Calculated properties

Q: What does PBEsol give for TaAlCa2O6 (#225) (remark: without LO-TO splitting)?
A: The maximum zone-center phonon frequency (no LO-TO splitting) is 913 cm⁻¹.

Q: What does rigid-ion Morse (force field) give for Sn3SiO8 (#121) (remark: without LO-TO splitting)?
A: The maximum zone-center phonon frequency (no LO-TO splitting) is 875 cm⁻¹.

Task: estimate the MACE-MPA-0 (machine-learned potential) result for Al4CuAg2 (#160) (remark: without LO-TO splitting).
Answer: maximum zone-center phonon frequency (no LO-TO splitting) 289 cm⁻¹

Task: estimate the PBEsol result for ScFeC2 (Amm2) (remark: without LO-TO splitting).
Answer: maximum zone-center phonon frequency (no LO-TO splitting) 1260 cm⁻¹

Q: What does PET-MAD-S 1.6 (machine-learned potential) give for Sc4H11F (#8) (remark: without LO-TO splitting)?
A: The maximum zone-center phonon frequency (no LO-TO splitting) is 1469 cm⁻¹.

Task: estimate the SevenNet-l3i5 (machine-learned potential) result for ZrSc2Zn (#123) (remark: without LO-TO splitting).
Answer: maximum zone-center phonon frequency (no LO-TO splitting) 170 cm⁻¹

Task: estimate the Stillinger-Weber (force field) result for Hg2Zn3Se5 (#160) (remark: without LO-TO splitting).
Answer: maximum zone-center phonon frequency (no LO-TO splitting) 326 cm⁻¹

Task: estimate the MACE-MPA-0 (machine-learned potential) result for Al4Ga3As4Sb3 (#160) (remark: without LO-TO splitting).
Answer: maximum zone-center phonon frequency (no LO-TO splitting) 323 cm⁻¹